Q: What does DFT-r2SCAN give for an O atom (bonded to 3 In and 1 Ga; 2.91 Å from the defect) at an O vacancy holding two H (charge +2; as one H on metal and a hydroxyl; the missing O was bonded to 4 In; nearest metals In at 2.2 Å, In at 2.2 Å, In at 2.2 Å, In at 2.7 Å and In at 3.8 Å) in amorphous In-Ga-O with In:Ga = 3:1 (remark: not checked against measurements; a learned potential made the glass; without the cell's charged background, about 0.2 eV higher per unit of positive charge; with the core hole its sign may differ)?
A: The O 1s XPS binding energy shift (initial-state approximation) referenced to the mean of all O sites in the defect-free film is 0.58 eV and the initial-state contribution to the O 1s binding energy shift, referenced to the same atom with no defect present is 0.14 eV.